Computed values

r²SCAN+rVV10 predicts that MoReS4 in P-6m2 (at 0.5 GPa) has a length of lattice vector a of 3.196 Å, a unit cell dimension c of 12.12 Å, a calculated density of 6.356 g/cm³, a mean nearest-neighbor separation of 2.399 Å, a distance from sulfur to the closest atom in its first coordination shell of 2.389 Å and a longest center-to-vertex distance in the S coordination polyhedron of 2.410 Å.